Calculated properties

compound; symmetry; case; theory; remark; ω_max(Γ) [cm⁻¹]
PtMn; Pm-3m; on the lattice of NiMn; GGA-PBEsol; without LO-TO splitting; 290
TaNaO2; P6_3/mmc; -; MACE-MPA-0 (machine-learned potential); without LO-TO splitting; 607
ZnCaOS; P6_3mc; uniaxially strained by -1.5% along [11-20]; r²SCAN; without LO-TO splitting; 623
Si5C3; R3m; uniaxially strained by -1% along [0001]; GGA-PBEsol; without LO-TO splitting; 861